Q: What does TM give for C₁₀H₈I₂N₂Pt (space group C2/c) (under 2 GPa) (remark: doubtful)?
A: The mean electron mass is 2.49 m_e.

Task: estimate the GGA-PBEsol result for InNi₂Al (space group P4/mmm).
Answer: bulk modulus 152 GPa